* PtNiZn3(001) surface (space group C2/c), film thickness 6.4 Å: HSE06 hybrid DFT calculated band gap 0.00 eV